Calculated properties

Formula, Symmetry, Method, Remark, Result
Pm-3m K3AuO(110) on Fm-3m BaTe(100), -, r2SCAN+rVV10 with HSE06 band edges, -, valence band offset (film relative to the substrate) -1.20 eV; conduction band offset (film relative to the substrate) -1.83 eV
Pmmn CuTe(001) on F-43m GaSb(110), -, r2SCAN+rVV10 with HSE06 band edges, this method failed a lab check: a barrier's change between two metals on one substrate, Schottky barrier Φn 0.802 eV; Schottky barrier Φp -0.188 eV
"Fm-3m MgO(100) on F-43m HfPdSn(110), fit 3", -, r2SCAN+rVV10, -, work of separation per unit area 0.923 J/m2; d_min (film–substrate) 2.06 Å; interface dipole barrier -1.93 eV
TiSi on GaAs(110), -, r2SCAN with HSE06 band edges, this method failed a lab check: a barrier's change between two contacts on one III–V crystal; this method failed a lab check: a barrier's change between two nitrides or other such compounds on Si or Ge, Schottky barrier Φn 0.480 eV; Schottky barrier Φp 0.746 eV
P63/mmc Mo2GaC(0001) on Pnma Ni2Si(100), -, r2SCAN+rVV10, -, work of separation per unit area 4.68 J/m2; d_min (film–substrate) 2.40 Å; contact potential difference Φ(film) − Φ(substrate) 0.186 eV
In2GeSe, I-42d, r2SCAN+rVV10, -, volume per atom 29 Å³/atom
PrMg(110) (Pm-3m)/SrZrO3(010) (Pnma) stack, -, r2SCAN+rVV10, -, d_min (film–substrate) 2.43 Å; interface dipole barrier 1.05 eV
I-4 ZnIn2Se4(100) on I4mm BaSrTi2O6(110) [perovskite (100)], -, r2SCAN+rVV10 with HSE06 band edges, -, valence band offset (film relative to the substrate) -1.58 eV; conduction band offset (film relative to the substrate) -3.07 eV